DFT results

With HSE06 on r²SCAN geometries, we obtain for rutile GeO2:W (P42/mnm) with W_Ge on 6.25% of Ge sites, 2.2×10²¹ cm⁻³ (periodic array of neutral dopants, at the undoped r2SCAN lattice, site symmetry mmm, no spin-orbit coupling) (remark: not checked against measurements; another form is close in energy, and other methods may prefer it) a theoretical Ē(second-lowest majority-spin W d gap level) − E_VBM of 3.05 eV, a theoretical bottom of the second-lowest majority-spin W d level in the gap (above the valence band edge) of 3.02 eV, a theoretical top of the second-lowest majority-spin W d level in the gap (above the valence band edge) of 3.09 eV, a filling of the second-lowest majority-spin W d level in the gap of 100 % and a share on W of the second-lowest majority-spin W d level in the gap of 70 %.